Calculated properties

Calculations on Be2Cd2HgTe5 (R3m) with PET-OMAD-S (machine-learned potential) yield a volume of 29 Å³/atom. As measured, AuSn (P63/mmc) has a band gap of 0 eV (B8_1, a metal, no gap). With r²SCAN+D3(BJ)-ATM, we obtain for δ-AuSn (P63/mmc) a calculated band gap of 0.0 eV.